Crystal & Case & Theory & Remark & Mean energy of the minority-spin C p level in the conduction band (above the valence band edge) [eV] & Bottom of the minority-spin C p level in the conduction band (above the valence band edge) [eV] & Top of the minority-spin C p level in the conduction band (above the valence band edge) [eV] & Filling of the minority-spin C p level in the conduction band [%] & Share on C of the minority-spin C p level in the conduction band [%] \\
\hline
cubic BN (F-43m) doped with C on 3.12% of the B sites (2.7×10²¹ cm⁻³) & periodic dopant array, charge state q = 0, cell fixed to the undoped r2SCAN lattice, local symmetry 3m, no SOC & r2SCAN & not checked against measurements & 5.35 & 4.61 & 5.63 & 0.0 & 39 \\
AlN (P63mc) with C on 1.39% of the Al sites (6.7×10²⁰ cm⁻³) & periodic array of neutral dopants, at the undoped r2SCAN lattice, site symmetry m, no spin-orbit coupling & r2SCAN & not checked against measurements; another form is close in energy, and other methods may prefer it & 4.86 & 4.78 & 4.90 & 0.0 & 45 \\